Computed values

PdIrCo6 (space group Pmm2) was studied in PBEsol, where its mean density of states in a window of roughly ±0.4 eV centred on E_F equals 1.047 states/eV per atom, its spin polarization around the Fermi energy equals -35.85 %, its largest single-site spin moment (m_max) equals 1.783 μB and its energy of mixing ΔE_mix (reference states: IrCo3 and PdCo3, both in space group P-6m2) equals 19.05 meV/atom.
ZnSnN2 (space group #187) was studied in PBE (remark: doubtful), where its mean density of states in a window of roughly ±0.4 eV centred on E_F equals 0.106 states/eV per atom.
Ru2Co5Ge2Si2 (space group #156) was studied in optB86b-vdW, where its mean density of states in a window of roughly ±0.4 eV centred on E_F equals 1.032 states/eV per atom, its spin polarization around the Fermi energy equals -18.09 % and its largest single-site spin moment (m_max) equals 1.182 μB.
Within PBE, the point defect Zr_Hf in HfNi3 (space group #194) (site fraction 1/6) is found to have a mean density of states in a window of roughly ±0.4 eV centred on E_F of 0.382 states/eV per atom.